{"formula": "AgCo7", "sg": "P4/mmm", "xc": "vdW-DF-cx", "remark": "doubtful: it includes the strain energy of another functional's geometry", "enthalpy of formation [eV per atom]": 0.16}